Simulation summary

Task: estimate the DFT (r2SCAN) result for Cl substituting for Co at the coincidence interface of Si-terminated CoSi2(111) with β-Si3N4(0001) (1 solute per 0.49 nm², 4:1 surface unit cell match, twist angle 0°, Si3N4 strain -1.2% and -1.2%) (remark: not checked against measurements; an idealized interface, with no sites tried inside the Si3N4; may not be fully relaxed; the fracture surfaces are metastable; includes a transfer of charge that parted faces wouldn't have).
Answer: free-surface segregation energy from a substitutional site in bulk CoSi2 (negative if bound) (solute on the Si3N4 fracture surface) -3.46 eV

Q: What does RPBE give for a single Cu adatom at a close-packed step of Rh(100) (remark: the same calculation in r2SCAN+rVV10 missed its lab check on barriers)?
A: The hopping barrier on the upper terrace is 0.551 eV, the hopping barrier along the step's foot is 0.427 eV, the barrier for descending the step by a hop, from its upper edge is 0.733 eV, the Ehrlich-Schwoebel barrier by a hop (descent saddle less terrace saddle) is 0.210 eV, the barrier for descending the step by exchange, from its upper edge is 1.259 eV and the Ehrlich-Schwoebel barrier by exchange (descent saddle less terrace saddle) is 0.736 eV.

Q: What does r²SCAN+rVV10 give for monoclinic HfO2 (P21/c) with uncompensated O vacancies on 3.12% of O sites (Hf32O62 periodic cell, no epitaxial constraint, relaxed lattice) (remark: not checked against measurements)?
A: The mean static permittivity (at fixed strain) is 17.6, the mean optical permittivity is 5.01, the lowest principal static permittivity (at fixed strain) is 14.3, the middle principal static permittivity (at fixed strain) is 18.3 and the highest principal static permittivity (at fixed strain) is 20.0.

Task: estimate the ωB97X-D3(BJ) result for gaseous SnF2(OH)2⁻ (doublet, anion of: difluorodihydroxotin).
Answer: zero-point energy 0.809 eV, lowest harmonic wavenumber 106 cm-1 and highest harmonic wavenumber 3869 cm-1

Task: estimate the hybrid DFT (HSE06) result for a Hg-on-Si substitution (HgSi) in α-quartz SiO2 (P3221) (global-minimum configuration found for each charge state) (remark: not checked against measurements).
Answer: relaxation volume (charge -2, Fermi level at the valence band top) 26.0 Å³, relaxation volume (charge -2, Fermi level at the conduction band bottom) -7.6 Å³, slope of the formation energy with tensile biaxial strain in the (001) plane (charge -2, Fermi level at the valence band top) -111 meV/%, slope of the formation energy with tensile strain under uniaxial stress along [100] (charge -2, Fermi level at the valence band top, minimum over orientations) -78 meV/% and slope of the formation energy with tensile strain under uniaxial stress along [100] (charge -2, Fermi level at the valence band top, maximum over orientations) -10 meV/%

Task: estimate the hybrid DFT (HSE06) result for a missing In atom (VIn) in c-In2O3 (charge -2, spin 1/2, on the In site with 6 O at a mean 2.19 Å, about C1 symmetry, nucleus: O with 3 In at 2.20 to 2.28 Å, with the most spin) (remark: this charge is never the stable one).
Answer: isotropic ¹⁷O hyperfine coupling a -50.2 MHz, axial ¹⁷O hyperfine coupling b (A∥ = a + 2b) -125 MHz, quadrupole coupling eQVzz/h of ¹⁷O -14.0 MHz, field-gradient asymmetry η 0.12, net spin on the atom (in its Voronoi cell) 0.858 electrons and net s spin on the atom (in its PAW sphere) 0.013 electrons

Q: What does ωB97M-V/C-PCM//B3LYP-D4 give for Ga–N bond cleavage in Ga(OH)2(H2O)-NH2 (a cluster model of GaN) by HBr in aqueous solution (extra explicit H2O: 3, etchant: 1 mol/L, preassociated, pathway: metal binds incoming ligand first) (remark: this method missed its lab check; includes the metal's uptake of water; the metal may hold too few waters)?
A: The Gibbs energy of the reactant complex relative to the separated reactants (25 °C) is -25.0 kJ/mol, the Gibbs energy of the first transition state relative to the separated reactants (Ga-Br forms, 25 °C) is -27.1 kJ/mol, the Gibbs energy of the intermediate relative to the separated reactants (with the bond whole and a new group other than water on the metal, 25 °C) is -34.1 kJ/mol, the Gibbs energy of the second transition state relative to the separated reactants (Ga-N breaks, 25 °C) is 0.2 kJ/mol and the Gibbs energy of the product complex relative to the separated reactants (25 °C) is -46.8 kJ/mol.

Task: estimate the PBEsol on HSE06 geometries result for C on O's site next to interstitial F in monoclinic HfO2 (P21/c) (charge 0, spin 1/2, on the O site with 3 Hf at a mean 2.08 Å, about C1 symmetry, nucleus: Hf with 7 O at 2.04 to 2.22 Å, 3.29 Å from the atom with the most spin) (remark: a lower, rearranged state exists; the isotropic part lacks core polarization).
Answer: isotropic ¹⁷⁷Hf hyperfine coupling a 37.2 MHz and axial ¹⁷⁷Hf hyperfine coupling b (A∥ = a + 2b) 2.19 MHz

Task: estimate the PBEsol on r²SCAN geometries result for a Ni-on-Ti substitution (NiTi) in TiC (Fm-3m) (remark: not checked against measurements).
Answer: solution energy (against bulk Ni and bulk Ti) 4.80 eV

Task: estimate the harmonic transition-state theory on rev-vdW-DF2 result for the reaction CF2O* → CF2* + O* on Ir(111) (remark: this method missed its lab check on barriers).
Answer: log10 of the forward rate constant in s⁻¹ (200 °C) 5.1, log10 of the forward rate constant in s⁻¹ (300 °C) 6.5, log10 of the forward rate constant in s⁻¹ (400 °C) 7.5, log10 of the backward rate constant in s⁻¹ (300 °C, per site at unit coverages) 6.2 and log10 of the reaction probability per collision from the gas (300 °C) -7.0

Q: What does r²SCAN+rVV10 give for antipolar orthorhombic (Pbca) ZrO2 with Y on 3.12% of the cation sites and Nb on 3.12% of the cation sites (stress-free, one quasi-random Zr30YNbO64 cell)?
A: The effective coordination number of Y is 6.9, the mean bond length of Y is 2.266 Å, the effective coordination number of Zr is 6.8, the mean bond length of Zr is 2.149 Å, the effective coordination number of Nb is 6.6 and the mean bond length of Nb is 2.051 Å.

Task: estimate the HSE06 (relaxed in HSE06) result for N2 as a molecular interstitial in an amorphous oxide with cation composition In:Zn = 1:3 (site: beside a void, form at q = 0: N2 molecule, metal bonds: Zn at 2.50 Å on the first N, none on the second N, E_C − E_F = 0 eV, reference: N2(g)) (remark: a learned potential made the glass; not checked against measurements; without dispersion; one site in one model).
Answer: formation energy (charge 0) 1.43 eV

Q: What does TASK give for missing O atom with 2 F atoms added, near the boundary of amorphous HfO2 on amorphous In2O3 (z = 6.5 Å into amorphous In2O3, with z = 0 at interface 1) (remark: one site in one model; the glass itself may hold the carrier; the same calculation in HSE06 missed its lab check)?
A: The transition level above valence band of amorphous In2O3 (+1/0) is 0.25 eV.

Q: What does r²SCAN ΔSCF on r²SCAN+rVV10 geometries give for a surface Ga atom (bonded to 3 N and F; 1.8 Å below the surface's top heavy atom; one of 6 alike) of GaN(0001) with 0.75 F per top-layer Ga atom (remark: its lab check passed, but had no case like this; the slab has an unscreened polarization field; the slab's own field lowers the top's lines by roughly 0.2 eV against the substrate's)?
A: The core-level Ga 2p3/2 binding-energy shift (relative to the substrate's own line) is 0.44 eV and the initial-state part of the Ga 2p3/2 shift (relative to the substrate's own line) is 0.00 eV.

Q: What does r²SCAN on r²SCAN+rVV10 geometries give for reacted Si(nPr)Cl3 (split into C3H7Cl2Si (on Cu) and Cl (on Cu)) on clean (111) surface of copper (surface concentration Γ = 1.14 nm⁻²) (remark: other products may be lower)?
A: The work function with the adsorbate is 4.64 eV.

Task: estimate the ωB97M-V//r²SCAN+rVV10 result for benzotriazole adsorbed on β-Si3N4(0001) with 6.0 NH2 and 6.0 NH per nm² (coverage 0.67 per nm², intact) (remark: not checked against measurements).
Answer: adsorption energy (negative if bound) -0.79 eV